Computed values

Calculations on SrHfO3 (Pnma) with DD-r2SCANH with spin-orbit coupling yield a DD-r2SCANH minimum direct gap minus fundamental gap of 0.00 eV.
With DD-r2SCANH with spin-orbit coupling, we obtain for PoOBr2 (P21/m) a DD-r2SCANH minimum direct gap minus fundamental gap of 0.00 eV.
Calculations on CaAlB3O7 (Cmme) with DD-r2SCANH yield a DD-r2SCANH minimum direct gap minus fundamental gap of 0.00 eV.
Calculations on orthorhombic RbYZnTe3 (Cmcm) with DD-r2SCANH with spin-orbit coupling yield a DD-r2SCANH minimum direct gap minus fundamental gap of 0.03 eV.
With DD-r2SCANH with spin-orbit coupling, we obtain for RbBa3(N3)Te3 (P2/m) a DD-r2SCANH minimum direct gap minus fundamental gap of 0.00 eV.
Calculations on PbHfO4 (Cmmm) with DD-r2SCANH with spin-orbit coupling yield a DD-r2SCANH minimum direct gap minus fundamental gap of 0.00 eV.
With DD-r2SCANH, we obtain for beta-NaFeO2-type MgSiN2 a DD-r2SCANH minimum direct gap minus fundamental gap of 0.45 eV.
With DD-r2SCANH with spin-orbit coupling, we obtain for PoOCl2 (P21/m) a DD-r2SCANH minimum direct gap minus fundamental gap of 0.02 eV.
With DD-r2SCANH with spin-orbit coupling, we obtain for cubic NbBrCl (F-43m) a DD-r2SCANH minimum direct gap minus fundamental gap of 0.07 eV.
With DD-r2SCANH with spin-orbit coupling, we obtain for hexagonal CsY2CuO4 (P-6m2) a DD-r2SCANH minimum direct gap minus fundamental gap of 0.19 eV.
Calculations on orthorhombic YAgSe2 (Pnma) with DD-r2SCANH with spin-orbit coupling yield a DD-r2SCANH minimum direct gap minus fundamental gap of 0.00 eV.
With DD-r2SCANH, we obtain for kaolinite (Al2Si2O5(OH)4) a DD-r2SCANH minimum direct gap minus fundamental gap of 0.09 eV.
With DD-r2SCANH with spin-orbit coupling, we obtain for rhombohedral MgPdF6 (R-3) a DD-r2SCANH minimum direct gap minus fundamental gap of 0.00 eV.
With DD-r2SCANH with spin-orbit coupling, we obtain for cubic InI (Fm-3m) a DD-r2SCANH minimum direct gap minus fundamental gap of 0.00 eV.
With DD-r2SCANH with spin-orbit coupling, we obtain for monoclinic Tl3SbO3 (P2_1/c) a DD-r2SCANH minimum direct gap minus fundamental gap of 0.00 eV.
With DD-r2SCANH with spin-orbit coupling, we obtain for orthorhombic Ba2As2O7 (Pnma) a DD-r2SCANH minimum direct gap minus fundamental gap of 0.00 eV.